Simulation summary

According to DFT-r2SCAN, a neutral Zn-site vacancy in LiNbO3-type zinc metagermanate in R3c (Zn-rich conditions) has a unrelaxed formation energy of 7.07 eV.
At the r2SCAN+rVV10 level, a disordered solid solution of Ca₂.₂₃₈Sr₀.₇₆₂SnO in Pm3̄m shows a mean nearest neighbour distances (Sr–O) of 2.52 Å and a mean nearest neighbour distances (Ca–O) of 2.42 Å.